DFT results

formula & symmetry & case & method & result & expt. \\
\hline
alpha-zirconium & - & - & GGA-PBEsol & density of states within about 0.2 eV of the Fermi level 1.010 states/eV per atom; mean Fermi velocity 3.394 10⁵ m/s; shear modulus (Hill average) 32.05 GPa; Young's modulus (Hill average) 86.78 GPa; elastic constant C11 145.6 GPa; elastic constant C12 70.26 GPa & shear modulus 35 GPa (hcp), Young's modulus 96 GPa (hcp), C11 143.4 GPa (hcp, single crystal, 298 K), C12 74 GPa (single crystal) \\
rhombohedral V₃S₂ & R32, rhombohedral & - & GGA-PBEsol & density of states within about 0.2 eV of the Fermi level 1.156 states/eV per atom; shear modulus (Hill average) 43.17 GPa; Young's modulus (Hill average) 119.2 GPa; elastic constant C11 193.4 GPa; elastic constant C12 135.3 GPa; elastic constant C13 146.1 GPa & - \\
D022 TiAl3 & I4/mmm & +1.5% biaxial strain in the (001) plane & r²SCAN & density of states within about 0.2 eV of the Fermi level 0.444 states/eV per atom; mean Fermi velocity 4.647 10⁵ m/s; Drude plasma energy (mean over directions) 4.288 eV; Drude plasma energy (in the basal plane) 4.389 eV; Drude plasma energy (along c) 4.077 eV; resistivity times mean free path, ρλ (mean over directions) 14.26 10⁻¹⁶ Ω m² & - \\
hcp scandium & P6₃/mmc, hexagonal & at a pressure of 3 GPa & GGA-PBE & density of states within about 0.2 eV of the Fermi level 1.917 states/eV per atom; mean Fermi velocity 2.381 10⁵ m/s; Drude plasma energy (mean over directions) 3.975 eV; Drude plasma energy (in the basal plane) 3.242 eV; Drude plasma energy (along c) 5.135 eV; resistivity times mean free path, ρλ (mean over directions) 8.634 10⁻¹⁶ Ω m² & - \\
θ-tantalum(III) nitride & - & - & r²SCAN & density of states within about 0.2 eV of the Fermi level 0.029 states/eV per atom & - \\
fcc lanthanum metal & Fm3̄m, cubic & biaxially strained by -1% in the (001) plane & GGA-PBEsol & density of states within about 0.2 eV of the Fermi level 1.754 states/eV per atom; mean Fermi velocity 4.761 10⁵ m/s; Drude plasma energy (mean over directions) 6.188 eV; Drude plasma energy (in the basal plane) 6.193 eV; Drude plasma energy (along c) 6.180 eV; resistivity times mean free path, ρλ (mean over directions) 6.789 10⁻¹⁶ Ω m² & - \\
orthorhombic TaMo₃ & Cmmm, orthorhombic & - & GGA-PBEsol & density of states within about 0.2 eV of the Fermi level 0.475 states/eV per atom; mean Fermi velocity 7.142 10⁵ m/s; shear modulus (Hill average) 113.0 GPa; Young's modulus (Hill average) 296.4 GPa; Poisson's ratio (Hill average) 0.312; longitudinal speed of sound in a polycrystal 5.802 km/s & - \\
β-brass (CuZn) & - & - & r²SCAN & density of states within about 0.2 eV of the Fermi level 0.236 states/eV per atom; mean Fermi velocity 14.01 10⁵ m/s; Drude plasma energy (mean over directions) 9.856 eV; resistivity times mean free path, ρλ (mean over directions) 7.162 10⁻¹⁶ Ω m² & - \\